compound; space group; system; method; result
Be3 Se1 Te4 Zn2; R3m, rhombohedral; -2.25% axial strain in the [11-20] direction; DFT-PBEsol; "energy relative to the unstrained structure 3.386 meV/atom; σ_uniaxial (tensile > 0) -2.104 GPa"
K-Rb-Sr-Bi compound KRb3Sr4Bi4; I4mm, tetragonal; biaxially strained by +2.4% in the (001) plane; SCAN; computed bandgap 0.85 eV